compound; symmetry; functional; result
monoclinic C8H8CuN4NaO2Se4; P2_1/c; HSE06; calculated band gap 1.2 eV
trigonal CaMn2As2; P-3m1; r2SCAN shifted to the HSE06 gap; "static index of refraction (electronic only) 2.97; high-frequency dielectric constant 8.79; real refractive index (589 nm) 3.60; optical anisotropy Δn in the long-wavelength limit 0.119; birefringence Δn at 589 nm 0.136; direct absorption edge (α = 1 μm⁻¹) 2.14 eV"
tetragonal SrPtAuAl2; P4/nmm; r²SCAN; "average partial charge on strontium by Bader partitioning 1.41 e; average partial charge on platinum by Bader partitioning -3.08 e; average partial charge on gold by Bader partitioning -1.69 e; average partial charge on aluminum by Bader partitioning 1.68 e"
Ti3IrGa2; P4/mmm; r²SCAN; "ρλ along the worst axis 16.5 ×10⁻¹⁶ Ω m²; spin polarization of the current 1 %"
hexagonal Pd2InSb; P-6m2; r²SCAN; "unscreened plasma frequency 6.41 eV; r.m.s. Fermi speed 8.26 ×10⁵ m/s; ρ_0λ product 10.5 ×10⁻¹⁶ Ω m²; minimum plasma energy ħω_p 4.64 eV; max. plasma freq. 7.14 eV; ρλ product along the best axis 8.65 ×10⁻¹⁶ Ω m²"
hexagonal Zr3IrCu2Al3; P-62m; r²SCAN; bulk modulus 142 GPa
monoclinic CuAgAu; C2/m; r²SCAN; "average partial charge on copper by Bader partitioning 0.25 e; average partial charge on silver by Bader partitioning 0.11 e; average partial charge on gold by Bader partitioning -0.36 e"
orthorhombic Ba2LaIn3; Cmmm; r²SCAN; "abs. cross section per particle volume (small sphere in water, 400–700 nm) 26 μm²/μm³; abs. cross section per particle volume (small sphere in water, 700–1350 nm) 5.3 μm²/μm³"
cubic CuAlCr4S8; F-43m; r²SCAN; avg. spin mag. moment per Cr (own + induced) 3 μB
tetragonal Zr2Ti5NbCo2; P4/mbm; r²SCAN; E_form -0.1 eV atom⁻¹
triclinic C8H8O4F2; P-1; r2SCAN+rVV10; "average partial charge on carbon by Bader partitioning 0.66 e; average partial charge on hydrogen by Bader partitioning 0.10 e; average partial charge on oxygen by Bader partitioning -1.18 e; average partial charge on fluorine by Bader partitioning -0.68 e"
BaAgP3O9; P212121; r²SCAN; E_form -2.4 eV atom⁻¹